Compound, Symmetry, Case, Method, Ionization energy [eV]
cesium mercury gallium selenide (CsHg2GaSe4), -, "(001) surface slab, around 9 Å in thickness, indices relative to the ordered structure's axes", r2SCAN, 5.77
sodium silver chloride (Na2AgCl3), I4/mmm, "(110) surface, slab thickness = 11.1 Å", WC, 5.43
SrHOBr, C2/m, "(010) surface, 8.5 Å film", r2SCAN, 6.13
GaS2SbTe(010) surface, Cc, slab thickness = 9.3 Å, N12, 5.31